Calculations on the neutral point defect O(i) in hexagonal Y7Rh3 [P63mc, #186] (40-atom host supercell) with r2SCAN+D3(BJ)-ATM yield a D(E) averaged from about 0.4 eV below to about 0.4 eV above EF of 0.959 states/eV per atom.
With TPSS, we obtain for tetragonal Sr2CaAl7 [P-4m2, #115] a D(E) averaged from about 0.4 eV below to about 0.4 eV above EF of 0.428 states/eV per atom.
With HSE, we obtain for tetragonal CrPd14Ag [P4/mmm, #123] a D(E) averaged from about 0.4 eV below to about 0.4 eV above EF of 0.612 states/eV per atom, a spin polarization P close to the Fermi level of -56.54 % and a largest local magnetic moment (spin contribution) of 3.633 μ_B.
With HISS, we obtain for Fe substituting for Al (next to 9 Al and 3 Mo) in MoAl5 [C2/c] (1 in 30) a D(E) averaged from about 0.4 eV below to about 0.4 eV above EF of 0.138 states/eV per atom, a spin polarization P close to the Fermi level of -1.86 %, a net spin magnetic moment per cell of 2.952 μ_B and a largest local magnetic moment (spin contribution) of 2.870 μ_B.